Calculated properties

According to hybrid DFT (HSE06), the (210) surface of rock-salt MgS (Fm-3m) (ending in MgS over MgS, from the bulk band edges) has an ionization potential of 6.1 eV.

At the DFT (r2SCAN) level, the (010) surface of LuNbO4 (P2/c) (ending in 2 O over Lu) shows a surface energy of 0.8 J/m2.